Simulation summary

Calculations on W(CO)₆ adsorbed on an amorphous HfO₂ surface carrying 6.7 F per nm² (molecular adsorption, coverage 0.84 nm⁻²) with r²SCAN+rVV10 (remark: one small patch, and a learned potential made the glass; the surface is metastable, as it has a lower form) yield a d_min(O_ads-Hf_surf) of 2.38 Å, a largest Δd(W-C) on adsorption of -0.051 Å and a largest Δd(C-O) on adsorption of 0.019 Å.
With DFT-PBEsol, we obtain for TiO₂ (anatase, 16 f.u.) with Dy on 1 of the Ti sites and 1 H in interstitial positions (lowest-energy config. found, stress = 0, SG Pm, ideal anatase axes a ≤ b) (remark: the same calculation in PBEsol on the r2SCAN+rVV10 structure missed its lab check) an a-axis high-frequency permittivity ε∞ of 6.38, a relative permittivity at optical frequencies for E ∥ b of 6.49 and an ε∞ along c of 5.95.